DFT results

DFT-r2SCAN predicts that La8In3 [C2/m] has a 5d orbital population per La atom (occupied states) of 2.3, a band center ε_5d − E_F of occupied La states of -1.09 eV, a 4f orbital population per La atom (occupied states) of 0.1, a band center ε_4f − E_F of occupied La states of -0.75 eV, a 5s orbital population per In atom (occupied states) of 1.2 and a band center ε_5s − E_F of occupied In states of -5.23 eV. DFT-r2SCAN predicts that Ac5O4(SeO3)2Cl3 [C2/m] has an average QTAIM charge of Ac of 2.31 e, an average QTAIM charge of Se of 2.08 e, an average QTAIM charge of Cl of -0.81 e and an average QTAIM charge of O of -1.33 e. DFT-r2SCAN gives Zn5Cu3La2 [P-4m2] a DOS at E_F of 0.70 per eV per atom. r2SCAN+U predicts that Ni3FeSn2P6O24 [R3] has a heat of formation of -2.04 eV/atom.